Simulation summary

| Crystal | Functional | Remark | Result |
|---|---|---|---|
| a-S0.68Ge0.22Si0.1 | a learned potential | - | density 2.132 g/cm³; number density 31.632 atoms/nm³; mean coordination 2.652 |
| a-Hf0.57Ti0.24Al0.11Si0.08Ox | r2SCAN+rVV10 | a learned potential made the glass | density 7.045 g/cm³; Young's modulus 130.304 GPa; mean coordination of the cations 5.868; mean bond length 2.020 Å; formation energy -3.499 eV/atom |
| a-Nb0.34Te0.66Ox | r2SCAN+rVV10 | a learned potential made the glass | density 5.174 g/cm³; Young's modulus 55.396 GPa; mean coordination of the cations 4.601; mean bond length 1.967 Å; formation energy -1.748 eV/atom |
| a-Ta0.16Zr0.15La0.05Te0.64Ox | r2SCAN+rVV10 | a learned potential made the glass | density 5.851 g/cm³; Young's modulus 57.092 GPa; mean coordination of the cations 4.675; mean bond length 2.029 Å; formation energy -1.954 eV/atom |